When TiNiZn (P63/mmc) is calculated with r²SCAN, the volume is 13.2 A^3/atom.
As measured, Bi1 Cu1 S2 (Pnma) has a band gap of 1.65 eV. When Bi1 Cu1 S2 (P-3m1) is calculated with HSE, the theoretical lowest direct bandgap is 0.99 eV.
We ran r²SCAN on Cu1 Ni2 O3 (Cmcm) and found that its volume is 9.3 A^3/atom.
We ran r2SCAN+U on F12 K4 Ni3 (I4_1/amd) and found that its net magnetic moment μ is 0.00 μ_B/atom.